Calculated properties

Crystal; Space group; Case; Method; Remark; Result
Mg6CrMnO8; P4/mmm; -; OFR2; -; "average DOS within approximately ±0.4 eV of the Fermi level 0.123 states/eV per atom; spin polarisation near the Fermi level -13.68 %; largest local magnetic moment (spin contribution) 4.371 Bohr magnetons"
B2 uranium monoantimonide; -; Bi_{Sb}, 1 of 16 replaced; LDA; -; ΔE_sub 0.64 eV
Rh4CuAl5; P4/mmm; -; HSE06; -; calculated band gap Eg 0.00 eV
NiAs-type titanium monosulphide; -; Mg_{Ti}, 1 of 18 replaced; PBEsol+DMFT; -; "largest screened d-shell local moment in the paramagnetic phase 0.316 Bohr magnetons; instantaneous d-shell moment (maximum over sites) 1.639 Bohr magnetons"
Hf2In4Ga; P4/mbm; (100) surface, film thickness 15.0 Å; LDA; doubtful: it includes the strain energy of another functional's geometry; γ_surf 1.60 J/m^2
Mg2Ag2In; -; (100) thin film, ca. 8 Å thick, in the ordered crystal's own setting, outermost Ag sites occupied by Hg; PBEsol; doubtful; average DOS within approximately ±0.2 eV of the Fermi level 0.390 states/eV per atom
Co3AgPd2Sb6; R-3; -; GAM; -; "average DOS within approximately ±0.4 eV of the Fermi level 0.675 states/eV per atom; alloy formation enthalpy from the P-3m1 parent compounds CoPdSb2 and CoAgSb2 12.71 meV per atom"
tetragonal lead(II) titanate; -; -; HSE06; -; "calculated widest DOS gap near the Fermi level EF 3.209 eV; calculated occupied-unoccupied gap 3.209 eV"